Computed values

1. B2Al2NP3 (space group #156): WC near-Fermi-level density of states (DOS, window half-width ≈ 0.2 eV) 0.133 states/eV per atom